Simulation summary

- Zr3C2Sb (P63/mmc): DFT-r2SCAN bandwidth of hyperbolic dispersion 0.00 eV, mean imaginary part of the interband dielectric function from 800 to 2500 nm 34
- Sr2Rh5Zn12 (R-3m): DFT-r2SCAN bandwidth of hyperbolic dispersion 0.00 eV, mean imaginary part of the interband dielectric function from 800 to 2500 nm 46
- MgNi6As3P (P-6m2): DFT-r2SCAN bandwidth of hyperbolic dispersion 0.00 eV, mean imaginary part of the interband dielectric function from 800 to 2500 nm 45
- Y2Ag3Zn (Pmm2): DFT-r2SCAN bandwidth of hyperbolic dispersion 0.00 eV, mean imaginary part of the interband dielectric function from 800 to 2500 nm 43
- LaNi4CuGa2 (R-3m): DFT-r2SCAN bandwidth of hyperbolic dispersion 0.00 eV, mean imaginary part of the interband dielectric function from 800 to 2500 nm 44
- TiNbNi (Ima2): DFT-r2SCAN bandwidth of hyperbolic dispersion 0.00 eV, mean imaginary part of the interband dielectric function from 800 to 2500 nm 65
- Cu3SiS4 (Pmn21): DFT-r2SCAN bandwidth of hyperbolic dispersion 0.00 eV, mean imaginary part of the interband dielectric function from 800 to 2500 nm 5.6
- Sc4Pd2CuGa (R-3m): DFT-r2SCAN bandwidth of hyperbolic dispersion 0.00 eV, mean imaginary part of the interband dielectric function from 800 to 2500 nm 26
- CaAgAl4 (Cmcm): DFT-r2SCAN bandwidth of hyperbolic dispersion 0.00 eV, mean imaginary part of the interband dielectric function from 800 to 2500 nm 48
- CaAg6Zn6 (Immm): DFT-r2SCAN bandwidth of hyperbolic dispersion 0.00 eV, mean imaginary part of the interband dielectric function from 800 to 2500 nm 56
- Hf5Ni2Ir (I4/mcm): DFT-r2SCAN bandwidth of hyperbolic dispersion 0.00 eV, mean imaginary part of the interband dielectric function from 800 to 2500 nm 48
- Y8CTe3Se3 (R-3m): r2SCAN+rVV10 bandwidth of hyperbolic dispersion 0.00 eV, mean imaginary part of the interband dielectric function from 800 to 2500 nm 20
- Ti4NbN4 (I4/m): DFT-r2SCAN bandwidth of hyperbolic dispersion 0.00 eV, mean imaginary part of the interband dielectric function from 800 to 2500 nm 42
- EuPdCd (Pnma): DFT-r2SCAN bandwidth of hyperbolic dispersion 0.00 eV, mean imaginary part of the interband dielectric function from 800 to 2500 nm 38
- La5AgAu4 (P4/mmm): DFT-r2SCAN bandwidth of hyperbolic dispersion 0.00 eV, mean imaginary part of the interband dielectric function from 800 to 2500 nm 23
- Ni2IrZn8 (Cmmm): DFT-r2SCAN bandwidth of hyperbolic dispersion 0.00 eV, mean imaginary part of the interband dielectric function from 800 to 2500 nm 38
- Sr2MgPt3Ge4 (P-4m2): DFT-r2SCAN bandwidth of hyperbolic dispersion 0.00 eV, mean imaginary part of the interband dielectric function from 800 to 2500 nm 29
- ScPdGa (P63/mmc): DFT-r2SCAN bandwidth of hyperbolic dispersion 0.00 eV, mean imaginary part of the interband dielectric function from 800 to 2500 nm 22
- Ca2Rh3AlSi4 (P-4m2): DFT-r2SCAN bandwidth of hyperbolic dispersion 0.00 eV, mean imaginary part of the interband dielectric function from 800 to 2500 nm 40
- La2PdPtAl2 (Pmc21): DFT-r2SCAN bandwidth of hyperbolic dispersion 0.00 eV, mean imaginary part of the interband dielectric function from 800 to 2500 nm 43
- La5PdIn2 (Pbam): DFT-r2SCAN bandwidth of hyperbolic dispersion 0.00 eV, mean imaginary part of the interband dielectric function from 800 to 2500 nm 43
- BaMg4In8 (I4/mmm): DFT-r2SCAN bandwidth of hyperbolic dispersion 0.00 eV, mean imaginary part of the interband dielectric function from 800 to 2500 nm 59
- CrNiRhIr (Pmm2): DFT-r2SCAN bandwidth of hyperbolic dispersion 0.00 eV, mean imaginary part of the interband dielectric function from 800 to 2500 nm 58
- Ca3Au2Ga (P4/mmm): DFT-r2SCAN bandwidth of hyperbolic dispersion 0.00 eV, mean imaginary part of the interband dielectric function from 800 to 2500 nm 23
- LaRhGe (P21/c): DFT-r2SCAN bandwidth of hyperbolic dispersion 0.00 eV, mean imaginary part of the interband dielectric function from 800 to 2500 nm 38
- LaPtAl2 (Cmcm): DFT-r2SCAN bandwidth of hyperbolic dispersion 0.00 eV, mean imaginary part of the interband dielectric function from 800 to 2500 nm 27
- Zr8Sn2Sb (C2/m): DFT-r2SCAN bandwidth of hyperbolic dispersion 0.00 eV, mean imaginary part of the interband dielectric function from 800 to 2500 nm 39
- Pt6Zn5Al (Immm): DFT-r2SCAN bandwidth of hyperbolic dispersion 0.00 eV, mean imaginary part of the interband dielectric function from 800 to 2500 nm 15
- Rh2TaIn (P4/mmm): DFT-r2SCAN bandwidth of hyperbolic dispersion 0.00 eV, mean imaginary part of the interband dielectric function from 800 to 2500 nm 30
- YScNiRu (P4mm): DFT-r2SCAN bandwidth of hyperbolic dispersion 0.00 eV, mean imaginary part of the interband dielectric function from 800 to 2500 nm 48
- CaRhCu (Imma): DFT-r2SCAN bandwidth of hyperbolic dispersion 0.00 eV, mean imaginary part of the interband dielectric function from 800 to 2500 nm 38
- La3Pt4Ga2 (C2/m): DFT-r2SCAN bandwidth of hyperbolic dispersion 0.00 eV, mean imaginary part of the interband dielectric function from 800 to 2500 nm 36